DFT results

DFT (r²SCAN) predicts that Na2NiFeO4 [P-1] (start: r²SCAN) has a starting DFT (r2SCAN) gap for G0W0 of 0.55 eV.